| Compound | System | Method | Remark | Slab excess energy over the bulk crystal and isolated HF and H2O at 0 K, divided by the combined area of both faces [J/m2] | E − E_ref (ref.: bulk monoclinic P21/c with isolated HF and H2O at 0 K) [meV per cation] |
|---|---|---|---|---|---|
| free-standing ZrO2 slab (parent phase: polar orthorhombic Pca21, orientation: (001), cation layers: 6) | polar axis [001], (1×2) surface cell of 53 Å² with 1 × (F⁻ adsorbed on the P+ surface, F substituted for O on the P− surface) | one-shot HSE06 on r2SCAN+rVV10 orbitals and geometries | not checked against measurements; includes the effect of the field from its faces' net charge | 1.224 | 402.3 |